tetragonal Sr2AgAl7 in P-4m2, #115
functional: r2SCAN
EFG tensor eigenvalue V_zz for Sr: 1.65 ×10²¹ V/m²
(V_xx − V_yy)/V_zz at the Sr site: 0.81
absolute value of eQV_zz/h at the strontium nucleus: 12.2 MHz
highest ν_NQR(Sr): 1.92 MHz
EFG tensor eigenvalue V_zz for Ag: -4.19 ×10²¹ V/m²
(V_xx − V_yy)/V_zz at the Ag site: 0.00

monoclinic RbBaSiO3(OH) in P2_1, #4
functional: r2SCAN
EFG tensor eigenvalue V_zz for Rb: 4.22 ×10²¹ V/m²
(V_xx − V_yy)/V_zz at the Rb site: 1
absolute value of eQV_zz/h at the rubidium nucleus: 13.6 MHz
highest ν_NQR(Rb): 7.86 MHz
EFG tensor eigenvalue V_zz for Ba: -13.6 ×10²¹ V/m²
(V_xx − V_yy)/V_zz at the Ba site: 0.58

trigonal KZnCrCl6 in P-31c, #163
functional: r2SCAN+U+rVV10
EFG tensor eigenvalue V_zz for K: -1.41 ×10²¹ V/m²
(V_xx − V_yy)/V_zz at the K site: 0.00
absolute value of eQV_zz/h at the potassium nucleus: 2.05 MHz
highest ν_NQR(K): 1.03 MHz
EFG tensor eigenvalue V_zz for Zn: 0.42 ×10²¹ V/m²
(V_xx − V_yy)/V_zz at the Zn site: 0.00

tetragonal CaIr4Si2 in P4_2/mnm, #136
functional: r2SCAN
EFG tensor eigenvalue V_zz for Ca: 1.88 ×10²¹ V/m²
(V_xx − V_yy)/V_zz at the Ca site: 0.88
absolute value of eQV_zz/h at the calcium nucleus: 1.86 MHz
highest ν_NQR(Ca): 0.364 MHz
EFG tensor eigenvalue V_zz for Si: 2.61 ×10²¹ V/m²
(V_xx − V_yy)/V_zz at the Si site: 0.38